| formula | symmetry | case | theory | remark | result |
|---|---|---|---|---|---|
| Ga2O3 (amorphous) | - | Ga atom (bonded to 5 O; 3.10 Å from the defect) at interstitial H (charge +1; as a hydroxyl; nearest metals Ga at 2.4 Å, Ga at 2.6 Å, Ga at 2.6 Å, Ga at 3.1 Å and Ga at 3.4 Å) | r²SCAN | such values missed their lab check; a learned potential made the glass; includes a lasting rearrangement of the glass | ⁷¹Ga quadrupole coupling constant (C_Q) -16.0 MHz; quadrupole asymmetry parameter η 0.40 |
| MgO | No. 225 | zirconium on the magnesium site, 1×10²⁰ cm⁻³ of defects in the +2 charge state, neglecting phonon-carrier scattering | PBEsol (partly with r²SCAN force constants) + T-matrix and Boltzmann transport | the same calculation in r2SCAN missed its lab check on dopants that give free carriers; the defect's scattering is probably a little low | mean phonon relaxation rate due to defect scattering at 2 THz 0.79 ns⁻¹; mean phonon relaxation rate due to defect scattering at 3 THz 5.4 ns⁻¹; mean phonon relaxation rate due to defect scattering at 4 THz 40 ns⁻¹; mean phonon relaxation rate due to defect scattering at 6 THz 160 ns⁻¹; mean phonon relaxation rate due to defect scattering at 8 THz 100 ns⁻¹; mean phonon relaxation rate due to defect scattering at 12 THz 200 ns⁻¹ |
| originally adsorbate-free amorphous HfO2 following oxygen-to-bromine exchange (5.0 O removed per nm², 2 Br added per O removed) | - | in-plane supercell area: 1.20 nm2 | r²SCAN+rVV10 | a rebuilt layer, which a real surface needn't reach; one patch of a glass that a learned potential made | highest occupied state of the slab's upper half relative to the vacuum level -7.34 eV; LUMO energy of the top half of the slab with respect to the vacuum level -4.16 eV |
| amorphous In-Ga-Zn oxide (In:Ga:Zn = 4:2:3) | - | In atom (bonded to 6 O; 2.72 Å from the defect) at an O vacancy holding one H (charge -1; as H on metal; the missing O was bonded to 1 In, 1 Ga and 2 Zn; nearest metals In at 1.4 Å, In at 2.1 Å, In at 2.1 Å, Zn at 3.0 Å and Ga at 3.4 Å) | r²SCAN | not checked against measurements; a learned potential made the glass; metals trap two of the electrons, and in HSE06 such forms are almost never as stable as charge +1; without the cell's charged background, about 0.2 eV higher per unit of positive charge; with the core hole its sign may differ | initial-state indium 1s core-electron binding energy minus its mean value in the film without defects 0.78 eV; ΔEB(In 1s, initial state) with respect to the same site in the defect-free cell 0.09 eV |